Calculated properties

formula  case  theory  remark  result
W (110), bare  dichlorobis(cyclopentadienyl)hafnium adsorbed on a full inhibitor layer of aniline (bound by aniline → C6H6N* + ½ H2; 2.7 per nm²), less one molecule per cell,, 1.48 nm² cell, gas at 10 Pa  transition-state theory on r²SCAN+rVV10  not checked against measurements; with estimated vibrations  log10 of the equilibrium fractional coverage by the intact molecule, ignoring reactions (250 °C) -0.2
Ru (0001), bare  tris(acetylacetonato)ruthenium adsorbed on a full inhibitor layer of acetic acid (bound by AcOH → C2H3O2* + ½ H2; 7.6 per nm²), 1.57 nm² cell, gas at 10 Pa  transition-state theory on optB88-vdW//r²SCAN+rVV10  not checked against measurements; with estimated vibrations  log10 of the equilibrium fractional coverage by the intact molecule, ignoring reactions (250 °C) -8.2
Cu2O(100) with 5.6 bridging OH per nm² (a model of copper's native oxide), carrying the product of Ru(cymene)(chd) → C16H21Ru* + H* (by C-H scission, and then H2O leaves to the gas, taking the surface's OH with it)  reaction Ru(cymene)(C6H7)* + H2 → RuH(C6H7)(cymene·H)*, 1.43 nm² cell  HSE06-D3(BJ)//r²SCAN+rVV10  not checked against measurements; a lower path may exist; the precursor's own reaction is doubtful  activation barrier (from the adsorbed state) 1.66 eV; transition-state energy (relative to the separated reactants) 1.54 eV
clean TiN(100) surface  H2 adsorbed on a full inhibitor layer of trichloro(propyl)silane (bound by Si(nPr)Cl3 → SiC3H7Cl2* + Cl*; 1.7 per nm²), 1.78 nm² cell  RPBE//r²SCAN+rVV10  r2SCAN+rVV10 missed its lab check on layers' densities and losses  molecular adsorption energy (negative if bound) 0.03 eV
OH-terminated amorphous HfO₂ (6.7 OH nm⁻²)  reaction [C6H4FN]H* + Hf(NMe2)4 → [C6H4FN]Hf(NMe2)3* + HNMe2 (Hf(NMe2)4 = tetrakis(dimethylamido)hafnium) at a full inhibitor layer of FC6H4NH2 (bound by FC6H4NH2 + OH* → C6H5NF* + H2O; 3.3 per nm²), 1.19 nm² cell, gas at 10 Pa  transition-state theory on rev-vdW-DF2//r²SCAN+rVV10  not checked against measurements; an unconfirmed saddle; one patch of a glass that a learned potential made; other bonds change too; with estimated vibrations  log10 of the rate constant of the reaction from the adsorbed state in s⁻¹ (250 °C) 1.5
a-SiO₂ in the dried state (surface concentration of free OH: 1.4/nm²) with Si sites that are strained and exposed  H2 adsorbed on a full inhibitor layer of aniline (bound by aniline → C6H6N* + H*; 1.4 per nm²), 1.45 nm² cell  transition-state theory on rev-vdW-DF2//r²SCAN+rVV10  r2SCAN+rVV10 missed its lab check on layers' densities and losses; one patch of a glass that a learned potential made; the slab has a lower form  log10 of the rate constant of molecular desorption in s⁻¹ (450 °C) 13.2
Cu (111), bare  reaction SiH2I2 → SiH2I* + I* at a full inhibitor layer of aniline (bound by aniline → C6H6N* + ½ H2; 5.4 per nm²), less one molecule per cell,, 1.48 nm² cell, gas at 10 Pa  transition-state theory on optB88-vdW//r²SCAN+rVV10  not checked against measurements; from a constrained structure, not a true saddle; the top may be a constrained point on the way into the layer; with estimated vibrations  log10 of the rate constant of the reaction from the adsorbed state in s⁻¹ (400 °C) 7.7
a-TiO₂ (4.1 OH nm⁻²) holding the O-Ru(C₅H₅)(CO)₂* left by the reaction of dicarbonyl(cyclopentadienyl)ethylruthenium with O-H*, which releases C₂H₆  H2 adsorbed, 1.46 nm² cell  r²SCAN+rVV10  one patch of a glass that a learned potential made  shortest distance from the molecule's H to the surface's Ti 3.33 Å; net Bader charge of the adsorbed molecule 0.00 e
Si0.5Ge0.5(100), with OH on each dimer's Si and H on its Ge, on alternate sides of the row  reaction O-[C3H9Si]* + Ru(EtCp)2 → O-Ru(EtCp)* + [C3H9Si]EtCp (Ru(EtCp)2 = bis(ethylcyclopentadienyl)ruthenium) at a full inhibitor layer of (dimethylamino)trimethylsilane (bound by SiMe3(NMe2) + H* → SiC3H9* + C2H7N; 3.3 per nm²), 1.22 nm² cell  HSE06-D3(BJ)//r²SCAN+rVV10  not checked against measurements; from a constrained structure, not a true saddle; one random arrangement of the alloy  transition-state energy (relative to the separated reactants) 6.31 eV; activation barrier (from the adsorbed state) 6.89 eV
amorphous WO3 with 4.1 OH per nm² (a model of tungsten's native oxide)  reaction O-H* + HfCl4 → O-HfCl3* + HCl at a full inhibitor layer of 3-hexyne (bound by hexyne + H* → C6H11*; 2.7 per nm²), 1.46 nm² cell  optB88-vdW//r²SCAN+rVV10  not checked against measurements; from a constrained structure, not a true saddle; one patch of a glass that a learned potential made; the products lie above the transition state  transition-state energy (relative to the separated reactants) 0.47 eV; shift of the transition-state energy by the inhibitor (inhibited less uninhibited surface, each at its best site) 1.26 eV
amorphous Si3N4 with 4.3 NH2 and 4.3 NH per nm², carrying the product of N-H* + MoCp2H2 → N-MoH2(C5H5)* + CpH  reaction MoH2(C5H5)* + H2 → MoH3(C5H5)* + H* (with that H on an atom that held the fragment), 1.16 nm² cell, gas at 10 Pa  transition-state theory on r²SCAN+rVV10  not checked against measurements; includes a rearrangement of the surface; its edge-sharing tetrahedra may be unusually reactive; one patch of a glass that a learned potential made; the slab has a lower form  Arrhenius activation energy of the reaction from the adsorbed state (250 °C) 0.73 eV; log10 of the prefactor of the reaction from the adsorbed state in s⁻¹ (250 °C) 13.2; log10 of the rate constant of the reaction from the adsorbed state in s⁻¹ (250 °C) 6.2; log10 of the forward rate per site in s⁻¹, ignoring the reverse reaction (250 °C) -3.3
amorphous MoO3 with 4.1 OH per nm² (a model of molybdenum's native oxide), carrying the product of Ru(dmbd)(CO)3 → Ru(dmbd)(CO)2* + CO  reaction Ru(dmbd)(CO)2* + H2 → Ru(dmbd)(CO)(H2)* + CO, 1.46 nm² cell  optB88-vdW//r²SCAN+rVV10  not checked against measurements; from a constrained structure, not a true saddle; its electronic state is in doubt; one patch of a glass that a learned potential made; the precursor's own reaction is doubtful  activation barrier (from the adsorbed state) 1.08 eV; transition-state energy (relative to the separated reactants) 1.17 eV
clean, unfunctionalized surface of amorphous Al₂O₃  reaction [C6H5N]H* + Ru(EtCp)2 → [C6H5N]Ru(EtCp)* + EtCpH (Ru(EtCp)2 = bis(ethylcyclopentadienyl)ruthenium) at a full inhibitor layer of aniline (bound by aniline → C6H6N* + H*; 2.7 per nm²), 1.11 nm² cell  optB88-vdW//r²SCAN+rVV10  not checked against measurements; an unconfirmed saddle; one patch of a glass that a learned potential made  transition-state energy (relative to the separated reactants) 2.14 eV; activation barrier (from the adsorbed state) 3.79 eV
Pt (111), bare  reaction Ru(tmm)(CO)3 → Ru(tmm)(CO)2* + CO* (Ru(tmm)(CO)3 = tricarbonyl(trimethylenemethane)ruthenium) at a full inhibitor layer of pyridine (bound by pyridine → C5H4N* + ½ H2; 4.2 per nm²), 1.67 nm² cell  optB88-vdW//r²SCAN+rVV10  not checked against measurements  reaction energy (from the separated reactants to the adsorbed products) -0.46 eV
pristine cubic TaN(100), distorted  reaction [C6H6N]* + Hf(NMe2)4 → NMe2* + [C6H6N]Hf(NMe2)3* (Hf(NMe2)4 = tetrakis(dimethylamido)hafnium) at a full inhibitor layer of aniline (bound by aniline → C6H6N* + ½ H2; 3.9 per nm²), less one molecule per cell,, 1.54 nm² cell  rev-vdW-DF2//r²SCAN+rVV10  not checked against measurements; from a constrained structure, not a true saddle; its electronic state is in doubt; the ideal slab's distortion is peculiar to this cell; the true top may be higher  transition-state energy (relative to the separated reactants) 2.02 eV; activation barrier (from the adsorbed state) 2.85 eV
clean (001) surface of C54-TiSi₂  reaction Mo(PhEt)2 → C16H19Mo* + H* (by C-H scission; Mo(PhEt)2 = bis(ethylbenzene)molybdenum), 1.57 nm² cell  r²SCAN+rVV10  crowded by its periodic images; the slab has a lower form  C-H distance at the transition state (a bond that the reaction breaks) 1.35 Å; lower bound on the transition state's imaginary frequency 416 cm-1; zero-point correction to the transition-state energy (relative to the separated reactants) -0.15 eV
Mo (110), bare  reaction [C6H5N]H* + Mo(MeCp)(CO)2(NO) → [C6H5N]Mo(CO)2(NO)* + MeCpH (Mo(MeCp)(CO)2(NO) = dicarbonyl(methylcyclopentadienyl)(nitrosyl)molybdenum) at a full inhibitor layer of aniline (bound by aniline → C6H6N* + ½ H2; 2.6 per nm²), 1.54 nm² cell  r²SCAN+rVV10  not checked against measurements; from a constrained structure, not a true saddle; the true top may be higher  transition-state energy (relative to the separated reactants) 2.20 eV; activation barrier (from the adsorbed state) 2.95 eV
Ir (111), bare  reaction SiC5H14N* → SiC4H12N* + CH* + H* at a full inhibitor layer of (dimethylamino)trimethylsilane (bound by SiMe3(NMe2) → SiC5H14N* + ½ H2; 1.9 per nm²), 1.59 nm² cell  r²SCAN+rVV10  -  Si-C distance at the transition state (a bond that the reaction breaks) 1.96 Å; lower bound on the transition state's imaginary frequency 130 cm-1; zero-point correction to the activation barrier -0.05 eV
H-terminated Si(100)-(2×1), one H per surface dimer atom  reaction Si-H* + MoOCl4 → Si-(MoOCl4·H)*, 1.18 nm² cell, gas at 10 Pa  transition-state theory on r²SCAN+rVV10  this method missed its lab check on sticking probabilities; a higher saddle may lie on the way; an electron probably moves on adsorption; with estimated vibrations  log10 of the prefactor of the reaction from the adsorbed state in s⁻¹ (250 °C) 12.2; log10 of the rate constant of the reaction from the adsorbed state in s⁻¹ (250 °C) 6.0
hydroxylated m-ZrO₂(1̄11) with 4.5 × 10¹⁴ bridging OH/cm²  tricarbonyl(cycloheptatriene)molybdenum adsorbed, 1.33 nm² cell  HSE06-D3(BJ)//r²SCAN+rVV10  not checked against measurements; a lower, reacted state exists; includes a rearrangement of the surface  molecular adsorption energy (negative if bound) -1.22 eV
hydroxylated rutile SnO₂(110) (4.7 terminal and 4.7 bridging OH per nm²)  reaction O-[C3H9Si]* + MoCl5 → O-MoCl4* + [C3H9Si]Cl at a full inhibitor layer of (dimethylamino)trimethylsilane (bound by SiMe3(NMe2) + H* → SiC3H9* + C2H7N; 2.3 per nm²), 1.29 nm² cell  rev-vdW-DF2//r²SCAN+rVV10  not checked against measurements; from a constrained structure, not a true saddle; sensitive to the slab's thickness  transition-state energy (relative to the separated reactants) 3.00 eV; activation barrier (from the adsorbed state) 3.33 eV
Co (0001), bare  reaction [C4H9S]* + CoCp(CO)2 → [C4H9S]Co(C5H5)(CO)* + CO (CoCp(CO)2 = dicarbonyl(cyclopentadienyl)cobalt) at a full inhibitor layer of butanethiol (bound by BuSH → C4H9S* + ½ H2; 6.1 per nm²), 1.47 nm² cell, gas at 10 Pa  transition-state theory on rev-vdW-DF2//r²SCAN+rVV10  not checked against measurements; from a constrained structure, not a true saddle; the final products' energy is unknown; with estimated vibrations  log10 of the net rate per site in s⁻¹, ignoring competing reactions (150 °C) -54.1; log10 of the net rate per site in s⁻¹, ignoring competing reactions (250 °C) -44.1; log10 of the net rate per site in s⁻¹, ignoring competing reactions (350 °C) -37.2
hydroxylated h-La₂O₃(0001) with 10.0 OH nm⁻²  MoF6 adsorbed, 1.20 nm² cell  HSE06-D3(BJ)//r²SCAN+rVV10  not checked against measurements; includes a surface proton's move; the slab has a lower form; the surface has many forms, and lower ones may exist  molecular adsorption energy (negative if bound) -3.62 eV
disordered RuO2 layer on Ru(0001), with 3.8 OH per nm² (a model of ruthenium's native oxide)  reaction HfCp(OMe)3 → Hf(OMe)3* + C5H5* (HfCp(OMe)3 = (cyclopentadienyl)trimethoxohafnium), 1.57 nm² cell  r²SCAN+rVV10  not checked against measurements; one patch of a glass that a learned potential made  reaction energy (from the separated reactants to the adsorbed products, with the surface annealed) -2.32 eV
clean tungsten-terminated WC(0001)  MoCl5 adsorbed on a full inhibitor layer of (dimethylamino)trimethylsilane (bound by SiMe3(NMe2) → SiC4H12N* + CH3*; 1.1 per nm²), 0.88 nm² cell  optB88-vdW//r²SCAN+rVV10  not checked against measurements  molecular adsorption energy (negative if bound) -3.58 eV
wurtzite ZnO(0001) surface hydroxylated with 5.6 OH/nm² at bridging sites  reaction Ru(EtCp)2 → Ru(EtCp)* + EtCp* (Ru(EtCp)2 = bis(ethylcyclopentadienyl)ruthenium), 1.08 nm² cell  r²SCAN+rVV10  this method missed its lab check on barriers; crowded by its periodic images; the polar slab has an unscreened field; the saddle covers only part of the step  activation barrier (from the adsorbed state) 1.59 eV; transition-state energy (relative to the separated reactants) 0.43 eV
H-covered Co(0001) (θ = 1 ML, fcc hollow) versus amorphous SiO₂ (4.1 OH per nm²)  initial uptake of tricarbonyl(trimethylenemethane)ruthenium with no inhibitor, precursor at 10 Pa  transition-state theory on r²SCAN+rVV10 (no better than guessing on published processes)  this method missed its lab check on sticking probabilities; first steps on ideal surfaces, not a film's selectivity; one patch of a glass that a learned potential made; the limits are for a further step that takes 1 s or no time; the reference surface relaxed to a lower form; the slab has a lower form; this approach missed its lab check on selectivity; uptake on H-covered Co may be too low  lower limit of log10 of the uptake rate on H-covered Co over that on SiO2 (250 °C) -13.1; lower limit of log10 of the uptake rate on H-covered Co over that on SiO2 (350 °C) -12.3; upper limit of log10 of the uptake rate on H-covered Co over that on SiO2 (250 °C) -11.6; upper limit of log10 of the uptake rate on H-covered Co over that on SiO2 (350 °C) -7.3